Computed values

non-crystalline Al2O3 with 7.2 surface OH groups per square nanometer, SiH2Cl2 adsorbed, 1.11 nm² cell by HSE06-D3(BJ)//r2SCAN+rVV10 (remark: not checked against measurements; includes a surface proton's move; one patch of a glass that a learned potential made; the slab has a lower form) -> ΔE_ads for the molecularly adsorbed state (negative = stable) -1.24 eV
bare Mo(110) surface, dicarbonyl(methylcyclopentadienyl)(nitrosyl)molybdenum adsorbed on a full inhibitor layer of acetic acid (bound by AcOH → C2H3O* + O* + ½ H2; 3.9 per nm²), 1.54 nm² cell by r2SCAN+rVV10 (remark: not checked against measurements) -> ΔE_ads for the molecularly adsorbed state (negative = stable) -0.79 eV
non-crystalline SiO2 with 4.1 surface OH groups per square nanometer, bis(cyclopentadienyl)ruthenium adsorbed on a full inhibitor layer of (dimethylamino)trimethylsilane (bound by SiMe3(NMe2) + H* → SiC3H9* + C2H7N; 2.8 per nm²), less one molecule per cell,, 1.45 nm² cell by optB88-vdW//r2SCAN+rVV10 (remark: not checked against measurements; one patch of a glass that a learned potential made; the slab has a lower form) -> ΔE_ads for the molecularly adsorbed state (negative = stable) -0.90 eV
bare W(110) surface, butanal adsorbed, 1.13 nm² cell by rev-vdW-DF2//r2SCAN+rVV10 (remark: this method missed its lab check on desorption) -> ΔE_ads for the molecularly adsorbed state (negative = stable) -2.35 eV
amorphous HfO2 with 6.7 OH per nm², imidazole adsorbed, 1.19 nm² cell by ωB97M-V//r2SCAN+rVV10 (remark: not checked against measurements; one patch of a glass that a learned potential made) -> ΔE_ads for the molecularly adsorbed state (negative = stable) -1.63 eV
β-Si3N4(0001) surface terminated with 6.0 OH nm⁻² and 6.0 NH nm⁻², tetrakis(dimethylamido)hafnium adsorbed on a full inhibitor layer of bis(dimethylamino)dimethylsilane (bound by SiMe2(NMe2)2 + H* → SiC4H12N* + C2H7N; 2.0 per nm²), less one molecule per cell,, 1.50 nm² cell by r2SCAN+rVV10 (remark: not checked against measurements; the slab has a lower form) -> ΔE_ads for the molecularly adsorbed state (negative = stable) -1.16 eV
bare Ru(0001) surface, MoCl5 adsorbed on a full inhibitor layer of butylphosphonic acid (bound by BuPO3H2 → PC4H10O3* + ½ H2; 5.7 per nm²), 1.57 nm² cell by rev-vdW-DF2//r2SCAN+rVV10 (remark: not checked against measurements; the adsorbed precursor is ionized, so this holds only at about one per cell; the reference layer relaxed to a lower form) -> ΔE_ads for the molecularly adsorbed state (negative = stable) -1.48 eV
clean (100) surface of TiN, tricarbonyl(trimethylenemethane)ruthenium adsorbed on a full inhibitor layer of aniline (bound by aniline → C6H6N* + ½ H2; 4.5 per nm²), 1.78 nm² cell by rev-vdW-DF2//r2SCAN+rVV10 (remark: not checked against measurements; its electronic state is in doubt) -> ΔE_ads for the molecularly adsorbed state (negative = stable) -0.35 eV
bare Cu(111) surface, benzotriazole adsorbed, 0.88 nm² cell by RPBE//r2SCAN+rVV10 (remark: not checked against measurements) -> ΔE_ads for the molecularly adsorbed state (negative = stable) 0.47 eV
bare Pt(111) surface, tricarbonyl(trimethylenemethane)ruthenium adsorbed on a full inhibitor layer of aniline (bound by aniline → aniline*; 1.8 per nm²), less one molecule per cell,, 1.67 nm² cell by r2SCAN+rVV10 (remark: not checked against measurements) -> ΔE_ads for the molecularly adsorbed state (negative = stable) -3.96 eV